* β-Si3N4(0001) slab carrying 6.0 OH and 6.0 NH surface groups per nm², reaction Mo(CO)6 → Mo(CO)5* + CO, lateral cell area: 1.50 nm²: r2SCAN+rVV10 (remark: the slab has a lower form) d_TS(Mo–O) of the bond formed in the reaction 2.81 Å, Mo–C separation at the saddle point for the bond that breaks 2.80 Å, lower bound on the magnitude of the imaginary vibrational frequency at the transition state 117 cm-1, zero-point correction to the activation energy measured from the separated reactants -0.02 eV
* bare W(110), reaction MoO2(acac)2 → MoO2(acac)* + acac* (MoO2(acac)2 = bis(acetylacetonato)dioxomolybdenum), 1.48 nm² cell: r2SCAN+rVV10 (remark: other bonds change too) Mo-O interatomic distance at the TS geometry (shorter of two bonds broken in the reaction) 2.60 Å, longer of the two scissile Mo–O bond lengths in the TS geometry 4.10 Å, lower bound on the magnitude of the imaginary vibrational frequency at the transition state 105 cm-1